{"compound": "NaBiSiO5", "space_group": "#33", "method": "DFT-r2SCAN", "volume [Å3/atom]": 14.7}
{"compound": "LiSr4BiTe3", "space_group": "#59", "method": "r2SCAN+rVV10", "volume [Å3/atom]": 34.7}
{"compound": "CsHfReN4", "space_group": "R-3m", "method": "r2SCAN+rVV10", "volume [Å3/atom]": 21.9}
{"compound": "TlScTe2", "space_group": "#166", "method": "r2SCAN+rVV10", "volume [Å3/atom]": 31.1}
{"compound": "Cs4Bi2O5", "space_group": "#63", "method": "r2SCAN+rVV10", "volume [Å3/atom]": 26.5}
{"compound": "LiNb2S4", "space_group": "#12", "method": "r2SCAN+rVV10", "volume [Å3/atom]": 17.9}
{"compound": "ZnAlPS", "space_group": "Pna21", "method": "DFT-r2SCAN", "volume [Å3/atom]": 20.1}
{"compound": "Ce8BiTh3O24", "space_group": "#10", "method": "DFT-r2SCAN", "volume [Å3/atom]": 13.8}
{"compound": "Sr2LaAl2O7", "space_group": "#139", "method": "DFT-r2SCAN", "volume [Å3/atom]": 12.0}
{"compound": "AcSi", "space_group": "#63", "method": "r2SCAN+rVV10", "volume [Å3/atom]": 28.4}
{"compound": "SrCo2Ni3", "space_group": "P6/mmm", "method": "DFT-r2SCAN", "volume [Å3/atom]": 14.7}
{"compound": "NaAu", "space_group": "#198", "method": "DFT-r2SCAN", "volume [Å3/atom]": 21.3}